Computed values

crystal	symmetry	method	result
ScPd6Tl	P4/mmm	DFT (r2SCAN)	unscreened Drude plasma energy 3.90 eV; smallest eigenvalue of the unscreened plasma frequency tensor 3.84 eV; plasmonic figure of merit −ε′/ε″ at 633 nm 0.04; solar absorptance at zero transmittance 41 %; daylight transmittance of a 10 nm film 18 %; hyperbolic window width 0.00 eV
GaNb14Ta	P4/mmm	DFT (r2SCAN)	unscreened Drude plasma energy 5.57 eV; lowest volume plasmon energy Ep 11.69 eV; plasmonic figure of merit −ε′/ε″ at 633 nm 0.53; solar absorptance at zero transmittance 31 %; daylight transmittance of a 10 nm film 23 %; hyperbolic window width 0.00 eV
SnIrMg	F-43m	DFT (r2SCAN)	unscreened Drude plasma energy 6.68 eV; lowest volume plasmon energy Ep 4.24 eV; width of the transparent window on the high-energy side of the plasmon 0.00 eV; plasmonic figure of merit −ε′/ε″ at 633 nm 0.69; solar absorptance at zero transmittance 32 %; daylight transmittance of a 10 nm film 33 %
AuYSi3	P2/m	DFT (r2SCAN)	unscreened Drude plasma energy 3.62 eV; smallest eigenvalue of the unscreened plasma frequency tensor 2.17 eV; lowest volume plasmon energy Ep 16.11 eV; solar absorptance at zero transmittance 45 %; daylight transmittance of a 10 nm film 21 %; hyperbolic window width 0.00 eV
Ga2PdTm	Cmcm	DFT (r2SCAN)	unscreened Drude plasma energy 4.59 eV; smallest eigenvalue of the unscreened plasma frequency tensor 4.48 eV; lowest volume plasmon energy Ep 14.30 eV; plasmonic figure of merit −ε′/ε″ at 633 nm 0.13; solar absorptance at zero transmittance 43 %; daylight transmittance of a 10 nm film 26 %
AlIrNiY2	Imm2	DFT (r2SCAN)	unscreened Drude plasma energy 4.01 eV; smallest eigenvalue of the unscreened plasma frequency tensor 2.53 eV; lowest volume plasmon energy Ep 14.03 eV; plasmonic figure of merit −ε′/ε″ at 633 nm 0.02; solar absorptance at zero transmittance 42 %; daylight transmittance of a 10 nm film 28 %
AlPtNi2	P4/mmm	DFT (r2SCAN)	unscreened Drude plasma energy 4.32 eV; smallest eigenvalue of the unscreened plasma frequency tensor 4.05 eV; lowest volume plasmon energy Ep 18.91 eV; plasmonic figure of merit −ε′/ε″ at 633 nm 0.27; solar absorptance at zero transmittance 36 %; daylight transmittance of a 10 nm film 16 %
HfRhZn11	C2/m	DFT (r2SCAN)	unscreened Drude plasma energy 4.41 eV; smallest eigenvalue of the unscreened plasma frequency tensor 4.10 eV; lowest volume plasmon energy Ep 13.63 eV; plasmonic figure of merit −ε′/ε″ at 633 nm 0.20; solar absorptance at zero transmittance 36 %; daylight transmittance of a 10 nm film 24 %